{"compound": "Fe2Ni7", "space_group": "P-31m", "method": "DFT-r2SCAN", "cell parameter a [angstrom]": 4.309, "lattice constant c [angstrom]": 6.053, "theoretical density [g/cc]": 8.914, "average nearest-neighbor distance ⟨dNN⟩ [angstrom]": 2.467, "min. internuclear distance [angstrom]": 2.466}
{"compound": "Ti2CSb", "space_group": "R-3m", "system": "(11-20) surface, 8.0 Å film", "method": "HISS", "remark": "doubtful: it includes the strain energy of another functional's geometry", "surface energy γ [J/m2]": 1.73}
{"compound": "Ta2W2S7Te", "space_group": "P3m1", "method": "HSE06+D3(BJ)", "N(E) within ~0.4 eV of EF [states/eV per atom]": 0.298}
{"compound": "Y3Sc3In2N8", "space_group": "P2/m", "system": "neutral indium vacancy (site 2 of 2), 32-atom cell, μi = μi(pure element)", "method": "MS0", "remark": "doubtful: it includes the strain energy of another functional's geometry", "defect formation enthalpy ΔHf [eV]": 5.26}
{"compound": "Hf5TiN6", "space_group": "R32", "system": "neutral B interstitial, 48-atom cell, from the pure elements", "method": "DFT-r2SCAN", "defect formation enthalpy ΔHf [eV]": 4.45}
{"compound": "BeZnSn2As4", "space_group": "I-4", "system": "substitutional gallium impurity at the tin site (site 1 of 2), on 1 of 10 sublattice sites", "method": "DFT-HSE06", "calculated largest gap near EF [eV]": 1.195, "calculated energy of the lowest unoccupied state relative to the highest occupied state [eV]": 0.000}
{"compound": "MnCo2Sn", "space_group": "P4/mmm", "system": "neutral cobalt-on-tin antisite, 32-atom cell, μi = μi(pure element)", "method": "PET-OMat-S (machine-learned potential)", "defect formation enthalpy ΔHf [eV]": 0.63}
{"compound": "VPd7", "space_group": "I4/mmm", "system": "(100) surface, 7.7 Å film", "method": "MEAM (force field)", "surface energy γ [J/m2]": 1.95}
{"compound": "LaTi3O7", "space_group": "P21/m", "system": "substitutional sulfur impurity at the oxygen site (site 5 of 7), on 1 of 28 sublattice sites", "method": "r2SCAN+D3(BJ)", "remark": "doubtful: the average over energy may be far from the value at the Fermi level itself, and can even change the other way", "N(E) within ~0.4 eV of EF [states/eV per atom]": 0.297}
{"compound": "La2Ir4CuAs3", "space_group": "P-4m2", "system": "neutral As-on-Ir antisite (site 2 of 3), 40-atom cell, from the pure elements", "method": "DFT-PBEsol", "defect formation enthalpy ΔHf [eV]": 1.34}
{"compound": "ordered Al0.25In0.75As", "space_group": "P-43m", "system": "substitutional germanium impurity at the arsenic site, on 1 of 16 sublattice sites", "method": "DFT-r2SCAN", "calculated largest gap near EF [eV]": 0.598, "calculated energy of the lowest unoccupied state relative to the highest occupied state [eV]": 0.000}
{"compound": "Zr2AgAl2", "space_group": "P4/mbm", "system": "(100) surface, 16.6 Å film", "method": "HISS", "work function [eV]": 3.86}